Computed values

- hydroxylated (0001) slab of hexagonal La2O3 (OH coverage: 10.0 nm⁻²), surface O atom (bonded to 2 La, and to Ti of the adsorbate; 0.1 Å below the adsorbate-free surface's top heavy atom) beside the adsorbed product of the step O-Ti(NMe2)3* + H2O → O-Ti(NMe2)2(OH)* + HNMe2 (earlier: Ti(NMe2)4 binds at O-H and loses NMe2 as HNMe2), adsorbate coverage of 0.83 per nm²: HSE06 ΔSCF on r2SCAN+rVV10 geometries (remark: its lab check passed, but had no case like this; one of several forms of this termination; the surface is metastable, as it has a lower form; the substrate's O line converged slowly; the product may have lower forms; a little less sure, as it converged slowly) O 1s BE shift from the substrate signal 1.06 eV
- amorphous indium gallium oxide with an atomic In:Ga ratio of 1:2, O atom (bonded to 2 In and 1 Ga; 2.56 Å from the defect) at interstitial H (charge +1; as a hydroxyl; nearest metals Ga at 2.4 Å, In at 2.6 Å, In at 2.7 Å, In at 3.0 Å and Ga at 3.1 Å): r2SCAN (remark: not checked against measurements; a learned potential made the glass; without the cell's charged background, about 0.2 eV higher per unit of positive charge; with the core hole its sign may differ) initial-state ΔBE(O 1s) vs. the O mean in the defect-free film -0.15 eV, initial-state oxygen 1s core-electron binding energy minus that of the same atom without the defect 0.36 eV
- Al2O3 on In0.5Ga0.5As(001) with As termination, Al atom (bonded to 1 F at 1.74 Å, 4 O at 1.91 to 2.19 Å and 1 As at 2.66 Å; bonded to the added F; 1.2 Å into the amorphous Al2O3 from the interface) at an As dangling bond (backed by one Al, one Ga and one In) with added F (charge -1; spin moment 1 μB; 0.3 Å into the In0.5Ga0.5As from the interface) in a stack: r2SCAN ΔSCF on HSE06 geometries (remark: atoms' shifts narrowly missed their lab check; one small model of the interface; the alloy is an ordered stand-in; the mean of any spin-split line; the passivant doesn't stay bonded at the defect; the defect has rebonded away from its first site; the frozen core made Al's shifts 12% off in test molecules) Al 2p BE shift (reference: mean peak position inside the amorphous Al2O3, defect absent) -0.99 eV
- alpha-Al2O3 (R-3c), hydrogen–zirconium defect pair (H_i–Zr_Al), charge -2, spin 1, about C3 symmetry, nucleus: H with 1 Al at 1.61 Å and 1 Zr at 1.78 Å, part of the defect, 1.78 Å from the atom with the most spin: r2SCAN on HSE06 geometries ¹H isotropic hyperfine coupling constant -15.1 MHz, ¹H dipolar hyperfine coupling T (A∥ = a_iso + 2T) 5.33 MHz, spin density integrated over the atom's Voronoi cell 0.127 electrons
- Zn_6 adsorbed on 4H-SiC(0001) precovered with 1 ML of H (one atop each topmost Si), lowest-energy 2D structure, lying flat: r2SCAN+rVV10 shortest intracluster Zn–Zn distance 2.54 Å, shortest distance to a surface H atom 2.56 Å, overall charge state of the cluster from Bader charge analysis 0.15 e, cluster net spin magnetic moment from Hirshfeld analysis 0.0 μ_B, binding energy of the cluster to the surface, relative to the free cluster in the same frozen geometry (positive if bound) 1.07 eV
- the reactant complex of the gas-phase protolysis Al(N(CH3)2)3 + N2H4 → Al(N(CH3)2)2(NH2NH) + HN(CH3)2, singlet: r2SCAN-D4//ωB97X-D3(BJ) (remark: not checked against measurements) enthalpy relative to the separated reactants at 298 K -98.0 kJ/mol
- GaN(10-10), with one OH on each top Ga and one H on each top N, after adsorbing 4.1 HF per nm², 0.99 nm² cell: RPBE//r2SCAN+rVV10 (remark: a rebuilt layer, which a real surface needn't reach) vacuum level offset between the modified and unmodified surfaces (modified minus unmodified), referenced to the bulk-like region of the slab -0.35 eV
- a-InGaZnO (In:Ga:Zn = 2:1:2), Ga atom (bonded to 4 O; 3.42 Å from the defect) at interstitial H (charge +1; as a hydroxyl; nearest metals In at 2.5 Å, In at 2.5 Å, In at 2.7 Å, Zn at 3.0 Å and In at 3.3 Å): r2SCAN (remark: such values missed their lab check; a learned potential made the glass) NQCC C_Q for Ga-71 7.8 MHz, EFG asymmetry parameter η 0.53
- Pmc21 MgZnO2 doped with 2.6×10^21 cm^-3 Zr on Mg sites (12.5% substitution), ordered alloy, neutral dopant supercell, cell not relaxed after doping (undoped r2SCAN lattice), m site, no spin-orbit: HSE06 on r2SCAN geometries (remark: not checked against measurements; the host is distorted throughout the cell; another form is close in energy, and other methods may prefer it) ΔEV on doping (host-core aligned) -0.188 eV, unfolded weight at the valence band edge Ev 74 %, Zr contribution to the valence band maximum 0.3 %
- Si(111), with one OH on each top Si atom, after replacing 7.8 OH per nm² by Cl, 1.15 nm² cell: HSE06//r2SCAN+rVV10 (remark: r2SCAN+rVV10 missed its lab check on level shifts) vacuum level offset between the modified and unmodified surfaces (modified minus unmodified), referenced to the bulk-like region of the slab 1.46 eV
- alpha-quartz O2Si (P3221), lithium–gallium defect pair (Li_i–Ga_Si), charge +1, spin 1/2, about C1 symmetry, nucleus: O with 2 Si at 1.59 to 1.64 Å, 2.52 Å from the atom with the most spin: r2SCAN on HSE06 geometries (remark: HSE06, which gave the structure, may spread the hole too far; in a test radical the isotropic part was over 25% off the all-electron value) ¹⁷O isotropic hyperfine coupling constant -15.1 MHz, anisotropic part b of the ¹⁷O hyperfine interaction (A∥ = a_iso + 2b) -17.3 MHz
- hexagonal B2Hf (P6/mmm), W dissolved, chemical potentials bounded by the elemental phases or spontaneous vacancy formation, competing compounds not considered: optB86b-vdW on r2SCAN geometries (remark: the same calculation in r2SCAN missed its lab check; may not be converged with the cell's size; this route is in doubt) activation energy for Hf-vacancy-mediated diffusion at equilibrium under Hf-rich conditions, referenced to the most stable site 11.09 eV, equilibrium activation energy for diffusion by the Hf vacancy mechanism, relative to its most stable site (B-rich limit) 7.96 eV